Formula  Space group  Case  Theory  Remark  Result
bare amorphous Al2O3 surface  -  reaction Hf(NEtMe)4 → Hf(NEtMe)3* + NEtMe* (Hf(NEtMe)4 = tetrakis(ethylmethylamido)hafnium), 1.11 nm² cell  rev-vdW-DF2//r²SCAN+rVV10  not checked against measurements; one patch of a glass that a learned potential made  reaction energy (from the separated reactants to the adsorbed products) -3.04 eV
amorphous SiO2 with 4.1 OH per nm²  -  band of the symmetric N-C stretch of CH3 bonded to N (mixed with the rock of CH3 bonded to N; one mode per cell) at the reacting site before the step O-H* + O-SiMe2(NMe2)* → (O)2SiMe2* + HNMe2 (earlier: SiMe2(NMe2)2 binds at O-H and loses NMe2 as HNMe2), 1.5 nm² cell  DFT (PBEsol)  not checked against measurements; one small patch, and a learned potential made the glass; rough, from few k-points  infrared intensity (per cell, summed over both in-plane directions) 86 km/mol
cubic SrTiO3  Pm-3m  B on O's site  hybrid DFT (HSE06)  -  distance from the B atom to its nearest neighbour, O (charge +5) 1.36 Å; displacement of the B atom from the lattice site (charge +5) 2.57 Å
freestanding Hf0.5Zr0.5O2 membrane with (101) faces and 5 cation layers, derived from the tetragonal P42/nmc polymorph  -  indexed on a 3.6 × 3.6 × 5.2 Å cell, Hf and Zr in alternate planes, with 3 NH3 taken up on each face per 45 Å² cell  LDA on r²SCAN+rVV10 geometries  not checked against measurements; it may have no barrier to the lower form; only metastable  surface energy (mean of both faces, relative to the crystal and free NH3 at 0 K) 0.14 J/m²; energy relative to the bulk monoclinic (P21/c) phase and free NH3 at 0 K 123.7 meV per cation; energy change from the bare film (per NH3 taken up, negative if favorable) -1.224 eV
zinc-blende SiGe  F-43m, No. 216  Va_Ge–F_i, an ordered alloy, charge -2, spin 1/2, about Cs symmetry, nucleus: Si with 4 Ge at 2.40 to 2.42 Å, 6.27 Å from the atom with the most spin, mean of 2 alike  r²SCAN on HSE06 geometries  -  net spin on the atom (in its Voronoi cell) 0.018 electrons
two-step thermal ALD of Ru on Ru(0001), with a Ru(C5H4Et)2 dose followed by a N2H4 dose  -  doses: 10 Pa for 2 s then 100 Pa for 10 s, with 5 s purges  a mean-field microkinetic model on r²SCAN+rVV10//rev-vdW-DF2 (worse than guessing on published processes)  this model missed its lab check; the model has no sink for the precursor's carbon, so any that stays limits growth  lowest temperature of the ALD window (scanned from 50 to 400 °C) 400 °C
CH2 adsorbed on Ni(111)  -  -  rev-vdW-DF2  this method missed its lab check  formation energy (against CH4(g) and H2(g)) 0.83 eV
gas-phase dissociative electron attachment e⁻ + Si(NMe2)3(OMe) → Si(NMe2)2(OMe) + NMe2⁻  -  -  B2GP-PLYP-D3(BJ)//ωB97X-D3(BJ)  not checked against measurements  thermochemical threshold energy at 0 K 3.80 eV
activated complex through which AlF3 and Zn(C2H5)2 exchange ligands in the gas phase to form Al(C2H5)F2 and Zn(C2H5)F  -  singlet path  ωB97X-D3(BJ)  -  Zn-F distance (forming bond) 2.18 Å; Zn-F Mayer bond order (forming bond) 0.24
surface reaction CCN_ads → CN_ads + C_ads at the Si-terminated (10-12) surface of TaSi2  -  -  harmonic transition-state theory on r²SCAN+rVV10//rev-vdW-DF2  the same calculation in rev-vdW-DF2 missed its lab check on barriers; the surface itself rearranges  log10 of the forward rate constant in s⁻¹ (200 °C) -2.9; log10 of the forward rate constant in s⁻¹ (300 °C) -0.1; log10 of the forward rate constant in s⁻¹ (400 °C) 1.8; log10 of the backward rate constant in s⁻¹ (300 °C, per site at unit coverages) 6.3
single adatom of Rh on a one-layer-thick MoSe2 sheet  -  unreacted with the surface  DFT (PBEsol)  the same calculation in r2SCAN+rVV10 missed its lab check  binding energy against the free atom (positive if bound) 3.54 eV
isolated Rh(ads) at step B (triangular microfacet) of Cu(111)  -  -  RPBE  the adatom is metastable, as it's lower once it enters or rearranges the surface  energy at the step's foot relative to the terrace -0.880 eV